Simulation summary

Q: What does PBEsol on HSE06 geometries give for a Li atom occupying a Ga lattice site neighboring a Ti atom occupying a Ga lattice site (LiGa–TiGa) in β-gallium oxide (charge +2, spin 3/2, on the Ga site with 4 O at a mean 1.84 Å and the Ga site with 6 O at a mean 2.00 Å, about Cs symmetry, nucleus: Ga with 4 O at 1.82 to 1.89 Å, 3.54 Å from the atom with the most spin, mean of 2 alike) (remark: the ground state is unsure)?
A: The ⁶⁹Ga quadrupolar coupling constant C<sub>Q</sub> is 18.6 MHz and the local spin population from Voronoi analysis is -0.004 electrons.

Q: What does DD-PBE0 on HSE06 geometries give for a Mn atom occupying a Ga lattice site neighboring a S atom occupying a N lattice site (MnGa–SN) in α-gallium nitride (charge 0, spin 5/2, about Cs symmetry, nucleus: Ga with 4 N at 1.90 to 1.96 Å, 3.22 Å from the atom with the most spin, mean of 2 alike)?
A: The ⁶⁹Ga quadrupolar coupling constant C<sub>Q</sub> is -11.9 MHz and the local spin population from Voronoi analysis is 0.011 electrons.